Calculated properties

Task: estimate the DFT (r2SCAN) result for CaPtPb2O6 (calcium platinum lead oxide) in Cmmm, orthorhombic (uniaxial strain ε = +3% along [100]).
Answer: lattice parameter a 7.793 Å, length of lattice vector b 10.58 Å, cell length c 3.462 Å, ρ 8.677 g/cm3, ⟨d_NN⟩ 2.117 Å and distance from platinum to the closest atom in its first coordination shell 1.999 Å

Task: estimate the DFT (LDA) result for SrSn3Se4 (strontium tin selenide) in Pm-3m, cubic (remark: doubtful).
Answer: mixing energy relative to SnSe and SrSe in the Fm-3m structure 18.82 meV atom⁻¹

Q: What does DFT (r2SCAN) give for Ca2RhCuGa intermetallic in Imm2, orthorhombic (P = 1.5 GPa)?
A: The density of electronic states g(E) within roughly 0.2 eV on either side of the Fermi level is 0.474 states/eV per atom.

Task: estimate the DFT (r2SCAN) result for InPO4 in I4_1/amd, tetragonal.
Answer: electron effective mass m* 0.36 m_0

Task: estimate the DFT (PBEsol) result for Sn2CdPbTe3Se in Pmmm, orthorhombic (remark: doubtful: the cell and its end members may not have kept one structure).
Answer: mixing energy relative to PbCdSn2Se4 and PbCdSn2Te4 in the Pmmm structure 13.28 meV atom⁻¹

Q: What does hybrid DFT (HSE06) give for CaCuZnAl in R3m?
A: The atomic volume is 20.6 Å^3/atom.

Task: estimate the vdW-DF2 result for Cd3Mg3SeTe5 in P3m1, trigonal.
Answer: m_h* (harmonic average over directions) 0.267 m_0

Q: What does DFT (r2SCAN) give for Cs2PbI4 (cesium lead iodide) in C2/m, monoclinic?
A: The lowest zone-center optical phonon frequency (negative if imaginary) is 32.33 cm⁻¹.

Task: estimate the DFT (PBEsol) result for HfCu2Ba2Se4S in Cm, monoclinic.
Answer: incompressibility 52 GPa

Q: What does optB88-vdW give for CaLiScIn in F-43m (on the lattice of CaMgScIn)?
A: The density of electronic states g(E) within roughly 0.2 eV on either side of the Fermi level is 0.720 states/eV per atom and the average band velocity magnitude at E_F is 3.019 10⁵ m/s.

Task: estimate the hybrid DFT (HSE06) result for SnSiGe2 in P3m1 (+4.5% uniaxial strain along [1-100], other dimensions held).
Answer: energy difference ΔE with respect to the unstrained lattice 20.44 meV atom⁻¹ and uniaxial stress σ (positive in tension) 5.206 GPa

Task: estimate the hybrid DFT (HSE06) result for MoN (molybdenum nitride) in P6_3/mmc, hexagonal ((11-20) biaxial strain, ε = -1.2%).
Answer: density of electronic states g(E) within roughly 0.2 eV on either side of the Fermi level 0.281 states/eV per atom, energy difference ΔE with respect to the unstrained lattice 7.891 meV atom⁻¹ and ⟨σ_∥⟩ (tension positive) -10.62 GPa